Relaxed structures from a DFT study of SiH3CH3 adsorbed on Ni-terminated δ-Ni2Si(100) (axes b < a < c) precovered with 2.9 CH2CHCH2 per nm²

They can include metastable forms and reference structures, such as a clean host or a free molecule. Learned potentials proposed many of the starting structures, and made any amorphous part.

A slab (C10H21Ni48Si25), relaxed in rev-vdW-DF2 with the first 32 atoms held:
104
Lattice="10.2355 0 0 -0.551 10.2207 0 0 0 25" pbc="T T F"
Ni 0.311 1.679 6
Ni 7.85 4.234 6
Ni 5.154 6.789 6
Ni 2.457 9.344 6
Ni 4.737 0.949 6.646
Ni 2.041 3.504 6.646
Ni 9.58 6.059 6.646
Ni 6.883 8.614 6.646
Si 9.008 0.055 6.872
Si 6.311 2.61 6.872
Si 3.615 5.165 6.872
Si 0.918 7.72 6.872
Si 2.542 1.332 7.232
Si -0.155 3.887 7.232
Si 7.384 6.443 7.232
Si 4.687 8.998 7.232
Ni 8.507 2.226 7.459
Ni 5.81 4.782 7.459
Ni 3.114 7.337 7.459
Ni 0.417 9.892 7.459
Ni 6.777 0.401 8.104
Ni 4.081 2.956 8.104
Ni 1.384 5.511 8.104
Ni 8.923 8.067 8.104
Ni 0.762 2.154 8.508
Ni 8.3 4.709 8.508
Ni 5.604 7.264 8.508
Ni 2.907 9.819 8.508
Ni 9.268 0.329 9.154
Ni 6.571 2.884 9.154
Ni 3.874 5.439 9.154
Ni 1.178 7.994 9.154
Si 4.995 1.209 9.343
Si 2.29 3.777 9.341
Si 9.841 6.323 9.336
Si 7.127 8.889 9.336
Si 6.07 5.058 9.721
Si 0.672 10.159 9.74
Si 8.741 2.474 9.751
Si 3.341 7.581 9.765
Ni 2.809 1.614 9.926
Ni 7.646 6.721 9.914
Ni 0.064 4.123 9.974
Ni 4.897 9.225 9.991
Ni 7.155 0.801 10.536
Ni 1.764 5.919 10.548
Ni 4.569 3.471 10.596
Ni 9.404 8.552 10.618
Ni 0.409 1.676 11.022
Ni 7.835 4.325 11.034
Ni 5.241 6.762 11.055
Ni 2.433 9.438 11.051
Ni 4.736 0.942 11.592
Ni 2.017 3.501 11.582
Ni 9.583 6.04 11.586
Ni 6.842 8.61 11.582
Si 8.992 0.005 12.041
Ni 8.507 2.212 12.047
Si 6.285 2.594 12.036
Si 3.612 5.13 12.055
Ni 3.102 7.328 12.078
Si 0.88 7.695 12.138
Si 7.399 6.462 12.239
Si 2.571 1.365 12.274
Si -0.188 3.882 12.363
Si 4.644 9.006 12.391
Ni 0.434 9.926 12.585
Ni 5.861 4.804 12.653
Ni 6.881 0.473 12.948
Ni 4.101 3.001 12.966
Ni 1.476 5.549 12.961
Ni 8.94 8.076 13.005
H 1.312 0.366 13.95
C 9.897 3.755 14.318
C 4.545 9.015 14.356
H 9.038 4.369 14.625
C 6.101 5.424 14.586
H 8.813 7.971 14.573
H 3.705 9.675 14.622
H 9.781 2.718 14.664
C 5.739 4.058 14.7
C 0.976 4.351 14.677
Si -0.358 9.354 14.656
C 5.875 9.592 14.7
H 6.559 3.343 14.81
H 1.8 3.641 14.764
H 5.344 6.19 14.777
H 4.377 8.01 14.77
H 6.699 8.884 14.821
C 4.398 3.547 14.867
H 7.12 5.71 14.865
C 6.638 0.715 14.983
C 1.187 5.686 15
H 5.776 1.362 15.144
H 3.657 4.303 15.151
H 0.332 6.343 15.166
H 9.504 0.109 15.319
H 7.591 1.044 15.403
H 4.302 2.619 15.445
H 2.135 5.999 15.445
H 1.742 8.321 15.552
C 0.877 8.84 15.985
H 1.238 9.754 16.482
H 0.422 8.192 16.749

A slab (C10H21Ni48Si25), relaxed in rev-vdW-DF2 with the first 32 atoms held:
104
Lattice="10.2355 0 0 -0.551 10.2207 0 0 0 25" pbc="T T F"
Ni 0.311 1.679 6
Ni 7.85 4.234 6
Ni 5.154 6.789 6
Ni 2.457 9.344 6
Ni 4.737 0.949 6.646
Ni 2.041 3.504 6.646
Ni 9.58 6.059 6.646
Ni 6.883 8.614 6.646
Si 9.008 0.055 6.872
Si 6.311 2.61 6.872
Si 3.615 5.165 6.872
Si 0.918 7.72 6.872
Si 2.542 1.332 7.232
Si -0.155 3.887 7.232
Si 7.384 6.443 7.232
Si 4.687 8.998 7.232
Ni 8.507 2.226 7.459
Ni 5.81 4.782 7.459
Ni 3.114 7.337 7.459
Ni 0.417 9.892 7.459
Ni 6.777 0.401 8.104
Ni 4.081 2.956 8.104
Ni 1.384 5.511 8.104
Ni 8.923 8.067 8.104
Ni 0.762 2.154 8.508
Ni 8.3 4.709 8.508
Ni 5.604 7.264 8.508
Ni 2.907 9.819 8.508
Ni 9.268 0.329 9.154
Ni 6.571 2.884 9.154
Ni 3.874 5.439 9.154
Ni 1.178 7.994 9.154
Si 4.995 1.21 9.343
Si 2.29 3.777 9.342
Si 9.84 6.323 9.335
Si 7.127 8.888 9.335
Si 6.069 5.058 9.722
Si 0.672 10.159 9.739
Si 8.741 2.473 9.752
Si 3.341 7.581 9.766
Ni 2.809 1.614 9.926
Ni 7.645 6.721 9.913
Ni 0.064 4.123 9.972
Ni 4.897 9.225 9.99
Ni 7.156 0.801 10.536
Ni 1.764 5.919 10.548
Ni 4.57 3.47 10.598
Ni 9.404 8.553 10.618
Ni 0.409 1.673 11.023
Ni 7.835 4.324 11.033
Ni 5.24 6.764 11.054
Ni 2.431 9.438 11.052
Ni 4.735 0.939 11.592
Ni 2.015 3.5 11.581
Ni 9.583 6.04 11.584
Ni 6.843 8.609 11.58
Si 8.992 0.003 12.043
Ni 8.506 2.21 12.049
Si 6.285 2.592 12.037
Si 3.609 5.128 12.054
Ni 3.1 7.327 12.079
Si 0.879 7.695 12.137
Si 7.398 6.461 12.236
Si 2.57 1.364 12.276
Si -0.19 3.882 12.359
Si 4.644 9.003 12.389
Ni 5.858 4.803 12.647
Ni 0.433 9.926 12.591
Ni 6.879 0.47 12.948
Ni 4.098 2.997 12.966
Ni 1.472 5.548 12.961
Ni 8.939 8.074 13.005
H 1.312 0.359 13.958
C 9.887 3.754 14.314
C 4.543 9.009 14.354
H 9.028 4.371 14.617
C 6.084 5.413 14.585
H 8.813 7.962 14.571
H 3.703 9.668 14.62
H 9.767 2.717 14.66
C 5.722 4.046 14.699
C 0.966 4.348 14.674
Si -0.361 9.348 14.66
C 5.873 9.585 14.7
H 6.545 3.333 14.81
H 1.789 3.636 14.759
H 5.325 6.177 14.776
H 4.376 8.003 14.766
H 6.696 8.876 14.819
C 4.383 3.533 14.871
H 7.101 5.699 14.866
C 6.636 0.708 14.985
C 1.179 5.682 15
H 5.774 1.355 15.145
H 3.642 4.288 15.156
H 0.326 6.34 15.166
H 9.499 0.1 15.322
H 7.589 1.035 15.406
H 4.29 2.606 15.45
H 2.127 5.991 15.446
H 1.736 8.312 15.56
C 0.871 8.832 15.992
H 1.232 9.747 16.488
H 0.414 8.186 16.757

A slab (C10H21Ni48Si25), relaxed in rev-vdW-DF2 with the first 32 atoms held:
104
Lattice="10.2355 0 0 -0.551 10.2207 0 0 0 25" pbc="T T F"
Ni 0.311 1.679 6
Ni 7.85 4.234 6
Ni 5.154 6.789 6
Ni 2.457 9.344 6
Ni 4.737 0.949 6.646
Ni 2.041 3.504 6.646
Ni 9.58 6.059 6.646
Ni 6.883 8.614 6.646
Si 9.008 0.055 6.872
Si 6.311 2.61 6.872
Si 3.615 5.165 6.872
Si 0.918 7.72 6.872
Si 2.542 1.332 7.232
Si -0.155 3.887 7.232
Si 7.384 6.443 7.232
Si 4.687 8.998 7.232
Ni 8.507 2.226 7.459
Ni 5.81 4.782 7.459
Ni 3.114 7.337 7.459
Ni 0.417 9.892 7.459
Ni 6.777 0.401 8.104
Ni 4.081 2.956 8.104
Ni 1.384 5.511 8.104
Ni 8.923 8.067 8.104
Ni 0.762 2.154 8.508
Ni 8.3 4.709 8.508
Ni 5.604 7.264 8.508
Ni 2.907 9.819 8.508
Ni 9.268 0.329 9.154
Ni 6.571 2.884 9.154
Ni 3.874 5.439 9.154
Ni 1.178 7.994 9.154
Si 4.999 1.204 9.34
Si 2.288 3.78 9.337
Si 9.836 6.322 9.309
Si 7.125 8.884 9.326
Si 8.746 2.479 9.747
Si 6.059 5.044 9.742
Si 0.676 10.157 9.729
Si 3.351 7.581 9.765
Ni 2.809 1.611 9.903
Ni 7.639 6.714 9.91
Ni 0.065 4.131 9.966
Ni 4.904 9.223 10.003
Ni 7.166 0.801 10.528
Ni 1.775 5.93 10.547
Ni 4.533 3.449 10.613
Ni 9.4 8.555 10.602
Ni 0.424 1.676 11.012
Ni 7.856 4.329 11.045
Ni 2.445 9.445 11.048
Ni 5.252 6.759 11.088
Ni 9.59 6.061 11.548
Ni 4.753 0.937 11.598
Ni 1.999 3.523 11.583
Ni 6.867 8.607 11.571
Si 9.024 0.008 12.025
Ni 8.526 2.213 12.04
Si 6.298 2.58 12.014
Si 3.585 5.141 12.067
Ni 3.115 7.344 12.091
Si 0.894 7.729 12.077
Si 2.57 1.373 12.229
Si 7.413 6.45 12.237
Si -0.176 3.891 12.35
Si 4.669 9.006 12.405
Ni 5.833 4.741 12.556
Ni 0.458 9.951 12.6
Ni 6.938 0.47 12.938
Ni 4.056 2.972 12.99
Ni 1.41 5.617 12.965
Ni 8.969 8.087 12.992
H 1.402 0.342 13.968
C 9.852 3.783 14.297
C 4.661 9.036 14.383
H 8.803 3.66 14.596
C 5.96 4.304 14.554
H 8.861 7.966 14.563
H 0.219 2.935 14.658
H 6.694 3.51 14.725
C 0.185 5.111 14.664
H 6.811 8.803 14.733
Si -0.252 9.285 14.661
C 6.025 9.56 14.679
H 3.845 9.71 14.685
C 4.574 3.984 14.803
H 9.715 5.94 14.753
H 4.491 8.026 14.787
H 3.939 4.863 14.931
H 6.283 5.282 14.934
C 6.916 0.655 14.981
C 3.956 2.719 14.973
C 1.517 5.29 15.005
H 6.159 1.391 15.237
H 4.531 1.829 15.223
H 2.115 4.4 15.184
H 7.924 0.876 15.333
H 2.93 2.692 15.348
H 9.681 0.022 15.429
H 1.897 8.231 15.361
H 1.859 6.211 15.472
C 1.032 8.657 15.888
H 1.386 9.511 16.486
H 0.619 7.904 16.575

A slab (C10H21Ni48Si25), relaxed in rev-vdW-DF2 with the first 32 atoms held:
104
Lattice="10.2355 0 0 -0.551 10.2207 0 0 0 25" pbc="T T F"
Ni 0.311 1.679 6
Ni 7.85 4.234 6
Ni 5.154 6.789 6
Ni 2.457 9.344 6
Ni 4.737 0.949 6.646
Ni 2.041 3.504 6.646
Ni 9.58 6.059 6.646
Ni 6.883 8.614 6.646
Si 9.008 0.055 6.872
Si 6.311 2.61 6.872
Si 3.615 5.165 6.872
Si 0.918 7.72 6.872
Si 2.542 1.332 7.232
Si -0.155 3.887 7.232
Si 7.384 6.443 7.232
Si 4.687 8.998 7.232
Ni 8.507 2.226 7.459
Ni 5.81 4.782 7.459
Ni 3.114 7.337 7.459
Ni 0.417 9.892 7.459
Ni 6.777 0.401 8.104
Ni 4.081 2.956 8.104
Ni 1.384 5.511 8.104
Ni 8.923 8.067 8.104
Ni 0.762 2.154 8.508
Ni 8.3 4.709 8.508
Ni 5.604 7.264 8.508
Ni 2.907 9.819 8.508
Ni 9.268 0.329 9.154
Ni 6.571 2.884 9.154
Ni 3.874 5.439 9.154
Ni 1.178 7.994 9.154
Si 4.999 1.205 9.341
Si 2.288 3.78 9.335
Si 9.836 6.323 9.309
Si 7.125 8.884 9.326
Si 8.746 2.479 9.747
Si 6.059 5.044 9.742
Si 0.676 10.157 9.73
Si 3.351 7.581 9.766
Ni 2.809 1.611 9.903
Ni 7.639 6.714 9.91
Ni 0.066 4.131 9.964
Ni 4.904 9.223 10.002
Ni 7.165 0.801 10.528
Ni 1.775 5.93 10.547
Ni 4.534 3.45 10.613
Ni 9.4 8.554 10.602
Ni 0.423 1.677 11.011
Ni 7.856 4.328 11.045
Ni 2.446 9.444 11.047
Ni 5.252 6.759 11.087
Ni 9.589 6.06 11.548
Ni 4.753 0.937 11.598
Ni 2 3.522 11.581
Ni 6.867 8.607 11.571
Si 9.023 0.008 12.024
Ni 8.525 2.213 12.041
Si 6.297 2.58 12.017
Si 3.584 5.141 12.065
Ni 3.113 7.344 12.092
Si 0.893 7.728 12.077
Si 2.57 1.373 12.23
Si 7.412 6.45 12.237
Si -0.174 3.888 12.348
Si 4.669 9.005 12.405
Ni 5.833 4.742 12.556
Ni 0.457 9.951 12.597
Ni 6.938 0.469 12.938
Ni 4.056 2.973 12.99
Ni 1.408 5.616 12.965
Ni 8.968 8.087 12.991
H 1.402 0.348 13.96
C 9.856 3.771 14.295
C 4.66 9.035 14.382
H 8.81 3.635 14.597
C 5.958 4.318 14.556
H 8.864 7.968 14.564
H 0.235 2.928 14.651
H 6.692 3.525 14.732
C 0.177 5.104 14.661
H 9.699 5.927 14.742
H 6.811 8.805 14.735
Si -0.253 9.289 14.658
C 6.023 9.56 14.679
H 3.844 9.709 14.684
C 4.571 3.997 14.8
H 4.49 8.025 14.786
H 3.935 4.877 14.921
H 6.278 5.297 14.935
C 6.912 0.656 14.981
C 3.955 2.733 14.974
C 1.506 5.298 15.007
H 6.154 1.392 15.235
H 4.53 1.846 15.233
H 2.112 4.416 15.195
H 7.92 0.879 15.334
H 2.927 2.707 15.346
H 9.678 0.026 15.423
H 1.899 8.243 15.362
H 1.835 6.226 15.471
C 1.034 8.67 15.887
H 1.386 9.529 16.48
H 0.624 7.921 16.58

A slab (C10H21Ni48Si25), relaxed in rev-vdW-DF2 with the first 32 atoms held:
104
Lattice="10.2355 0 0 -0.551 10.2207 0 0 0 25" pbc="T T F"
Ni 0.311 1.679 6
Ni 7.85 4.234 6
Ni 5.154 6.789 6
Ni 2.457 9.344 6
Ni 4.737 0.949 6.646
Ni 2.041 3.504 6.646
Ni 9.58 6.059 6.646
Ni 6.883 8.614 6.646
Si 9.008 0.055 6.872
Si 6.311 2.61 6.872
Si 3.615 5.165 6.872
Si 0.918 7.72 6.872
Si 2.542 1.332 7.232
Si -0.155 3.887 7.232
Si 7.384 6.443 7.232
Si 4.687 8.998 7.232
Ni 8.507 2.226 7.459
Ni 5.81 4.782 7.459
Ni 3.114 7.337 7.459
Ni 0.417 9.892 7.459
Ni 6.777 0.401 8.104
Ni 4.081 2.956 8.104
Ni 1.384 5.511 8.104
Ni 8.923 8.067 8.104
Ni 0.762 2.154 8.508
Ni 8.3 4.709 8.508
Ni 5.604 7.264 8.508
Ni 2.907 9.819 8.508
Ni 9.268 0.329 9.154
Ni 6.571 2.884 9.154
Ni 3.874 5.439 9.154
Ni 1.178 7.994 9.154
Si 4.987 1.21 9.234
Si 2.298 3.779 9.317
Si 9.837 6.332 9.336
Si 7.138 8.884 9.314
Si 8.751 2.485 9.776
Si 6.044 5.036 9.783
Si 3.348 7.59 9.751
Si 0.655 10.139 9.754
Ni 2.768 1.58 9.88
Ni 0.098 4.152 9.927
Ni 7.629 6.708 9.925
Ni 4.921 9.236 9.9
Ni 7.185 0.839 10.519
Ni 4.492 3.375 10.561
Ni 1.861 5.976 10.624
Ni 9.361 8.558 10.616
Ni 7.915 4.313 11.042
Ni 0.347 1.663 11.058
Ni 5.121 6.826 11.079
Ni 2.405 9.296 11.11
Ni 4.686 0.897 11.417
Ni 2.034 3.455 11.545
Ni 6.841 8.613 11.544
Ni 9.589 6.066 11.575
Si 6.27 2.57 11.985
Si 8.904 0.029 12.065
Si 3.585 5.055 12.08
Si 0.877 7.68 12.051
Si 2.512 1.279 12.175
Ni 8.486 2.231 12.209
Ni 5.809 4.767 12.232
Si 7.377 6.46 12.246
Si 4.629 8.969 12.201
Si -0.144 3.883 12.256
Ni 0.349 9.872 12.537
Ni 3.078 7.282 12.558
Ni 6.625 0.448 12.897
Ni 4.131 2.796 12.961
Ni 1.382 5.448 13.007
Ni 8.855 8.082 13.01
C 2.938 7.216 14.587
C 0.091 9.891 14.553
H 0.051 0.576 14.737
H 3.846 0.691 14.687
C 5.999 0.912 14.742
C 4.642 1.442 14.75
H 7.163 4.063 14.819
H 3.353 5.126 14.827
C 2.528 5.843 14.788
H 3.975 7.424 14.879
H 2.24 7.999 14.902
C 9.676 8.634 14.873
H 1.12 9.974 14.925
C 4.255 2.767 14.998
H 8.486 5.208 15.034
C 1.235 5.328 15.018
C 8.292 8.407 14.959
H 7.602 9.253 14.976
H 6.748 1.607 15.146
H 0.103 7.811 15.152
H 5.505 10.148 15.232
H 3.219 2.949 15.3
H 0.417 5.978 15.334
H 4.997 3.483 15.359
H 1.154 4.291 15.354
H 7.931 7.487 15.42
C 7.788 4.556 15.58
H 9.574 2.44 15.732
H 7.139 5.184 16.21
Si 8.721 3.298 16.612
H 7.781 2.41 17.359
H 9.612 3.977 17.601

A slab (C10H21Ni48Si25), relaxed in rev-vdW-DF2 with the first 32 atoms held:
104
Lattice="10.2355 0 0 -0.551 10.2207 0 0 0 27.5" pbc="T T F"
Ni 0.311 1.679 6
Ni 7.85 4.234 6
Ni 5.154 6.789 6
Ni 2.457 9.344 6
Ni 4.737 0.949 6.646
Ni 2.041 3.504 6.646
Ni 9.58 6.059 6.646
Ni 6.883 8.614 6.646
Si 9.008 0.055 6.872
Si 6.311 2.61 6.872
Si 3.615 5.165 6.872
Si 0.918 7.72 6.872
Si 2.542 1.332 7.232
Si -0.155 3.887 7.232
Si 7.384 6.443 7.232
Si 4.687 8.998 7.232
Ni 8.507 2.226 7.459
Ni 5.81 4.782 7.459
Ni 3.114 7.337 7.459
Ni 0.417 9.892 7.459
Ni 6.777 0.401 8.104
Ni 4.081 2.956 8.104
Ni 1.384 5.511 8.104
Ni 8.923 8.067 8.104
Ni 0.762 2.154 8.508
Ni 8.3 4.709 8.508
Ni 5.604 7.264 8.508
Ni 2.907 9.819 8.508
Ni 9.268 0.329 9.154
Ni 6.571 2.884 9.154
Ni 3.874 5.439 9.154
Ni 1.178 7.994 9.154
Si 4.987 1.209 9.239
Si 2.299 3.776 9.317
Si 9.835 6.332 9.324
Si 7.137 8.885 9.318
Si 8.751 2.484 9.776
Si 6.044 5.04 9.783
Si 3.348 7.588 9.754
Si 0.657 10.141 9.754
Ni 2.77 1.578 9.889
Ni 0.098 4.15 9.917
Ni 7.627 6.71 9.928
Ni 4.919 9.236 9.908
Ni 7.187 0.838 10.515
Ni 4.491 3.381 10.556
Ni 1.856 5.964 10.614
Ni 9.359 8.563 10.613
Ni 7.916 4.315 11.041
Ni 0.349 1.665 11.059
Ni 5.117 6.829 11.085
Ni 2.409 9.295 11.113
Ni 4.691 0.896 11.427
Ni 2.038 3.454 11.547
Ni 9.59 6.069 11.558
Ni 6.84 8.614 11.552
Si 6.271 2.573 11.967
Si 0.878 7.688 12.031
Si 8.907 0.031 12.066
Si 3.588 5.053 12.092
Si 2.522 1.28 12.193
Ni 8.487 2.236 12.209
Si -0.146 3.883 12.238
Ni 5.814 4.769 12.236
Si 4.633 8.976 12.219
Si 7.381 6.458 12.252
Ni 0.349 9.88 12.541
Ni 3.068 7.269 12.552
Ni 6.658 0.47 12.901
Ni 4.14 2.81 12.959
Ni 1.366 5.449 12.996
Ni 8.868 8.074 13.001
C 2.819 7.104 14.573
C 0.04 9.941 14.555
H 10.18 0.591 14.724
H 4.045 0.715 14.765
C 6.182 1.064 14.756
C 4.8 1.511 14.789
C 2.339 5.759 14.823
H 3.872 7.251 14.845
H 3.13 5.012 14.922
H 2.181 7.94 14.88
C 9.699 8.647 14.863
H 1.058 10.086 14.94
C 4.346 2.822 14.988
C 1.017 5.299 14.993
C 8.335 8.314 14.96
H 7.578 9.1 15.003
H 6.906 1.825 15.081
H 0.18 7.866 15.126
H 0.188 5.973 15.214
H 6.327 0.106 15.278
H 3.312 2.957 15.323
H 5.061 3.591 15.296
H 0.875 4.271 15.333
H 8.056 7.357 15.406
H 6.068 5.881 16.046
H 4.798 8.578 16.503
Si 5.435 6.314 17.333
H 4.088 5.674 17.419
C 5.296 8.186 17.403
H 6.289 8.653 17.47
H 4.708 8.506 18.276
H 6.271 5.805 18.46

A slab (C10H21Ni48Si25), relaxed in rev-vdW-DF2 with the first 32 atoms held:
104
Lattice="10.2355 0 0 -0.551 10.2207 0 0 0 27.5" pbc="T T F"
Ni 0.311 1.679 6
Ni 7.85 4.234 6
Ni 5.154 6.789 6
Ni 2.457 9.344 6
Ni 4.737 0.949 6.646
Ni 2.041 3.504 6.646
Ni 9.58 6.059 6.646
Ni 6.883 8.614 6.646
Si 9.008 0.055 6.872
Si 6.311 2.61 6.872
Si 3.615 5.165 6.872
Si 0.918 7.72 6.872
Si 2.542 1.332 7.232
Si -0.155 3.887 7.232
Si 7.384 6.443 7.232
Si 4.687 8.998 7.232
Ni 8.507 2.226 7.459
Ni 5.81 4.782 7.459
Ni 3.114 7.337 7.459
Ni 0.417 9.892 7.459
Ni 6.777 0.401 8.104
Ni 4.081 2.956 8.104
Ni 1.384 5.511 8.104
Ni 8.923 8.067 8.104
Ni 0.762 2.154 8.508
Ni 8.3 4.709 8.508
Ni 5.604 7.264 8.508
Ni 2.907 9.819 8.508
Ni 9.268 0.329 9.154
Ni 6.571 2.884 9.154
Ni 3.874 5.439 9.154
Ni 1.178 7.994 9.154
Si 4.987 1.209 9.242
Si 2.299 3.776 9.317
Si 9.836 6.331 9.326
Si 7.137 8.885 9.316
Si 3.348 7.59 9.75
Si 8.751 2.484 9.776
Si 6.044 5.038 9.784
Si 0.656 10.141 9.752
Ni 2.768 1.578 9.89
Ni 0.099 4.15 9.922
Ni 7.627 6.708 9.927
Ni 4.919 9.235 9.91
Ni 7.185 0.838 10.517
Ni 4.491 3.38 10.558
Ni 1.861 5.97 10.619
Ni 9.359 8.56 10.613
Ni 7.913 4.311 11.044
Ni 0.349 1.663 11.058
Ni 5.112 6.826 11.084
Ni 2.403 9.294 11.115
Ni 4.686 0.895 11.429
Ni 2.038 3.453 11.548
Ni 6.839 8.609 11.549
Ni 9.589 6.066 11.56
Si 6.272 2.573 11.975
Si 0.877 7.684 12.038
Si 8.903 0.027 12.065
Si 3.586 5.056 12.092
Si 2.516 1.28 12.194
Ni 8.487 2.23 12.209
Si -0.147 3.881 12.248
Ni 5.811 4.769 12.239
Si 4.628 8.969 12.218
Si 7.377 6.454 12.252
Ni 0.343 9.876 12.543
Ni 3.069 7.274 12.566
Ni 6.646 0.457 12.894
Ni 4.144 2.813 12.959
Ni 1.37 5.446 12.998
Ni 8.863 8.068 13.001
C 2.844 7.158 14.593
C 0.022 9.917 14.558
H 10.164 0.568 14.73
H 3.967 0.741 14.774
C 6.119 0.977 14.758
C 4.762 1.496 14.793
C 2.387 5.801 14.821
H 3.193 5.069 14.909
H 3.884 7.332 14.898
H 2.175 7.973 14.884
C 9.679 8.622 14.865
H 1.04 10.057 14.944
C 4.38 2.831 14.985
C 1.077 5.309 14.999
C 8.314 8.295 14.959
H 7.56 9.082 15.005
H 6.878 1.689 15.113
H 0.159 7.84 15.126
H 0.238 5.963 15.241
H 6.2 0 15.259
H 3.36 3.023 15.332
H 5.139 3.563 15.276
H 0.969 4.279 15.347
H 8.034 7.338 15.406
H 4.146 5.419 17.25
H 6.509 5.241 17.708
Si 5.147 5.015 18.283
H 4.983 3.554 18.55
H 5.04 7.09 19.659
C 4.904 6.017 19.854
H 3.891 5.87 20.252
H 5.621 5.718 20.631

A slab (C9H15Ni48Si24), relaxed in rev-vdW-DF2 with the first 32 atoms held:
96
Lattice="10.2355 0 0 -0.551 10.2207 0 0 0 25" pbc="T T F"
Ni 0.311 1.679 6
Ni 7.85 4.234 6
Ni 5.154 6.789 6
Ni 2.457 9.344 6
Ni 4.737 0.949 6.646
Ni 2.041 3.504 6.646
Ni 9.58 6.059 6.646
Ni 6.883 8.614 6.646
Si 9.008 0.055 6.872
Si 6.311 2.61 6.872
Si 3.615 5.165 6.872
Si 0.918 7.72 6.872
Si 2.542 1.332 7.232
Si -0.155 3.887 7.232
Si 7.384 6.443 7.232
Si 4.687 8.998 7.232
Ni 8.507 2.226 7.459
Ni 5.81 4.782 7.459
Ni 3.114 7.337 7.459
Ni 0.417 9.892 7.459
Ni 6.777 0.401 8.104
Ni 4.081 2.956 8.104
Ni 1.384 5.511 8.104
Ni 8.923 8.067 8.104
Ni 0.762 2.154 8.508
Ni 8.3 4.709 8.508
Ni 5.604 7.264 8.508
Ni 2.907 9.819 8.508
Ni 9.268 0.329 9.154
Ni 6.571 2.884 9.154
Ni 3.874 5.439 9.154
Ni 1.178 7.994 9.154
Si 4.998 1.209 9.341
Si 2.286 3.781 9.346
Si 9.837 6.324 9.347
Si 7.132 8.885 9.34
Si 6.06 5.047 9.716
Si 8.739 2.47 9.758
Si 3.342 7.578 9.767
Si 0.667 10.152 9.782
Ni 2.808 1.616 9.927
Ni 7.627 6.702 9.912
Ni 0.062 4.123 9.976
Ni 4.908 9.229 9.972
Ni 7.182 0.788 10.55
Ni 9.347 8.509 10.517
Ni 4.566 3.468 10.614
Ni 1.747 5.941 10.559
Ni 0.415 1.743 11.042
Ni 7.812 4.314 11.043
Ni 2.531 9.45 11.036
Ni 5.231 6.744 11.059
Ni 4.755 0.959 11.589
Ni 2.033 3.518 11.589
Ni 9.572 6.014 11.594
Ni 6.815 8.609 11.581
Ni 8.514 2.209 12.061
Si 6.293 2.594 12.055
Si 3.614 5.137 12.066
Ni 3.093 7.341 12.08
Si 8.438 10.214 12.145
Si 7.374 6.448 12.235
Si 0.856 7.667 12.232
Ni 0.429 9.879 12.221
Si 2.566 1.36 12.278
Si -0.177 3.88 12.386
Si 4.643 9.014 12.391
Ni 5.845 4.793 12.684
Ni 8.897 8.058 12.845
Ni 6.886 0.472 12.971
Ni 4.093 2.985 12.989
Ni 1.489 5.557 12.976
C 9.924 3.845 14.352
C 4.567 9.042 14.364
H 9.03 4.427 14.621
C 6.077 5.437 14.618
H 3.761 9.742 14.631
H 9.846 2.817 14.732
C 5.767 4.062 14.726
C 0.968 4.511 14.727
C 5.927 9.553 14.701
H 6.611 3.372 14.831
H 5.292 6.175 14.805
H 4.353 8.047 14.78
H 6.719 8.801 14.778
C 4.441 3.508 14.88
H 1.807 3.834 14.895
H 7.086 5.76 14.887
C 6.774 0.653 15.021
C 1.13 5.869 14.99
H 0.261 6.522 15.101
H 5.963 1.346 15.246
H 3.682 4.236 15.192
H 7.762 0.91 15.409
H 4.374 2.56 15.43
H 2.059 6.232 15.438
